Simulation summary

atomic H adsorbed on Ni/Si-terminated NiSi(111) precovered with 1.9 (EtCp) per nm², 1.54 nm² cell by optB88-vdW//rev-vdW-DF2 (remark: the same calculation in rev-vdW-DF2 missed its lab check on clean surfaces; the clean surface's cell may differ in width) -> change in adsorption energy relative to the clean surface (positive = weaker binding) 0.00 eV
AlH(CH3) on Al/Sc-terminated Al3Sc(111) in the presence of preadsorbed chlorine (8.6 × 10¹⁴ atoms/cm²), 1.16 nm² cell by r2SCAN+rVV10//rev-vdW-DF2 (remark: the same calculation in rev-vdW-DF2 missed its lab check on clean surfaces; an adsorbed state may be short-lived; it binds differently on the clean surface) -> change in adsorption energy relative to the clean surface (positive = weaker binding) 0.30 eV
CH3 on Ru(10-15) in the presence of preadsorbed EtCp (1.8 ligands/nm²), 1.69 nm² cell by rev-vdW-DF2 (remark: this method missed its lab check on clean surfaces; the clean surface's cell may differ in width) -> change in adsorption energy relative to the clean surface (positive = weaker binding) 0.14 eV
MoOF4 adsorbed on Mo(110) precovered with 10.7 NH per nm², 1.12 nm² cell by rev-vdW-DF2 (remark: this method missed its lab check on clean surfaces; it may split as it lands) -> change in adsorption energy relative to the clean surface (positive = weaker binding) 1.07 eV
COOH(ad) on a Rh(111) slab preloaded with 1.9 acac ligands per nm², 1.57 nm² cell, acac: acetylacetonate by rev-vdW-DF2 (remark: this method missed its lab check on clean surfaces; the clean surface's cell may differ in width) -> change in adsorption energy relative to the clean surface (positive = weaker binding) -0.36 eV
IrF6 on CO-precovered Ir(111) (5.8 CO/nm²), 1.03 nm² cell by r2SCAN+rVV10//rev-vdW-DF2 (remark: the same calculation in rev-vdW-DF2 missed its lab check on clean surfaces; it binds differently on the clean surface) -> change in adsorption energy relative to the clean surface (positive = weaker binding) -0.09 eV
Co(iPr-amd)2 adsorbed on Si-terminated CoSi2(111) precovered with 2.0 N(CH3)2 per nm², 1.49 nm² cell, iPr-amd: N,N'-diisopropylacetamidinate by RPBE//rev-vdW-DF2 (remark: the same calculation in rev-vdW-DF2 missed its lab check on clean surfaces; may be bound too weakly, as this method favours another spin; it binds differently on the clean surface) -> change in adsorption energy relative to the clean surface (positive = weaker binding) -0.02 eV
Al(CH3)2Cl on Al/Ni-terminated NiAl(110) with 1.2 iPr-dad nm⁻² preadsorbed, 1.64 nm² cell, iPr-dad: 1,4-diisopropyl-1,4-diazabutadiene by rev-vdW-DF2 (remark: this method missed its lab check on clean surfaces; the clean surface's cell may differ in width) -> change in adsorption energy relative to the clean surface (positive = weaker binding) -0.22 eV